{"compound": "tetragonal HfSiO4", "space_group": "I4_1/amd", "system": "silver substitutional on silicon (Ag_Si)", "method": "DD-RSH-CAM", "nearest-neighbour Ag–O distance, charge state +1 [Å]": 1.90, "displacement of Ag from the lattice site in charge state +1 [Å]": 1.13, "nearest-neighbour Ag–O distance, charge state -1 [Å]": 1.84, "displacement of Ag from the lattice site in charge state -1 [Å]": 0.58, "nearest-neighbour Ag–O distance, charge state -2 [Å]": 1.91, "displacement of Ag from the lattice site in charge state -2 [Å]": 0.62}
{"compound": "tetragonal ZrSiO4", "space_group": "I4_1/amd", "system": "silver substitutional on zirconium (Ag_Zr)", "method": "r²SCAN", "remark": "this charge state isn't settled", "nearest-neighbour Ag–O distance, charge state -2 [Å]": 2.18, "displacement of Ag from the lattice site in charge state -2 [Å]": 0.00, "nearest-neighbour Ag–O distance, charge state -3 [Å]": 2.27, "displacement of Ag from the lattice site in charge state -3 [Å]": 0.00}
{"compound": "rhombohedral LaAlO3", "space_group": "R-3c", "system": "Ag on Al's site", "method": "r²SCAN", "nearest-neighbour Ag–O distance, charge state -1 [Å]": 2.09, "displacement of Ag from the lattice site in charge state -1 [Å]": 0.00, "nearest-neighbour Ag–O distance, charge state -2 [Å]": 2.08, "displacement of Ag from the lattice site in charge state -2 [Å]": 0.46}
{"compound": "HfZrO4", "space_group": "Cmmm", "system": "interstitial silver (Ag_i)", "method": "DD-RSH-CAM", "remark": "this charge state isn't settled", "nearest-neighbour Ag–O distance, charge state -4 [Å]": 2.19, "nearest-neighbour Ag–O distance, charge state -5 [Å]": 2.21}
{"compound": "α-quartz GeO2", "space_group": "P3121", "system": "interstitial Ag", "method": "DD-RSH-CAM", "remark": "this charge state isn't settled", "nearest-neighbour Ag–O distance, charge state +4 [Å]": 2.07, "nearest-neighbour Ag–O distance, charge state +3 [Å]": 2.12, "nearest-neighbour Ag–O distance, charge state +2 [Å]": 2.03, "nearest-neighbour Ag–O distance, charge state +1 [Å]": 2.21, "nearest-neighbour Ag–O distance, charge state 0 [Å]": 2.24}